| Formula | System | Functional | Remark | Result |
|---|---|---|---|---|
| Ge vacancy near the GeO2/Ge(001) interface | 0.1 Å from interface 2 in a-GeO2, coordinated by 1 Ge and 3 O | TASK | one site in one model; one charge is only metastable; includes a wider rearrangement of the stack; the carrier is trapped on other atoms nearby; not converged with the cell's size; the same calculation in HSE06 missed its lab check | trap energy ET − EV for the +2/+1 transition, referenced to the Ge valence band -0.64 eV; trap energy ET − EV for the +1/0 transition, referenced to the Ge valence band -1.60 eV |
| Si vacancy near the interface of coherently strained Ge on Si(001) | Δz = 2.1 Å into Si from interface 1, site with coordination 4 (all Si) | HSE06 | one site in one model; one charge is only metastable; the defect moves or rebonds away from this site; a nearby site is lower; a lower state of another sort isn't counted; this method missed its lab check | trap energy ET − EV for the 0/-1 transition, referenced to the Ge valence band -0.76 eV; energy from the 0/-1 defect level up to the conduction band minimum of germanium 1.21 eV; trap energy ET − EV for the 0/-1 transition, referenced to the Si valence band 0.20 eV; energy from the 0/-1 defect level up to the conduction band minimum of silicon 0.93 eV |
| interstitial H near the interface of Al2O3 on Ge(001) | 0.2 Å into the Ge from interface 1, the upper (001) face of Ge against Al2O3, bonded to 1 O at charge +1, bonded to 1 Ge at charge -1 | HISS | one site in one model; its depth differs with its charge; the same calculation in HSE06 missed its lab check | trap energy ET − EV for the +1/-1 transition, referenced to the Ge valence band 0.93 eV |